| Formula | Case | Theory | Remark | Result |
|---|---|---|---|---|
| Ru(0001), with a quarter layer of O in hcp hollows (2×2) | surface Ru atom (bonded to 9 Ru, and to N of the adsorbate; 1.2 Å below the adsorbate-free surface's top heavy atom) beside reacted N2O (split into N2 (on Ru) and O (on Ru)), coverage 0.99 per nm² | RPBE ΔSCF on r²SCAN+rVV10 geometries | other products may be lower | Ru 3d5/2 core-level binding energy relative to E_F (calibrated against one experimental peak) 279.84 eV; ruthenium 3d5/2 core-electron binding energy shift (ΔCEBE) from the same level in the substrate -0.16 eV |
| Si₂Ge≡Ge• centre near the SiO2/relaxed Si0.25Ge0.75(001) interface | 0.9 Å into the Si0.25Ge0.75 from interface 1, total charge +1, reaction: Ge-H + H on an anion → bare Ge + H2 | HISS + transition-state theory with a kT/h prefactor | one path at one site in one model; the reactants have a lower arrangement; the same calculation in HSE06 missed its lab check | log10(k_f/s⁻¹) with zero-point energy correction at 125 °C 9.3; log10(k_f/s⁻¹) with zero-point energy correction at 400 °C 11.0 |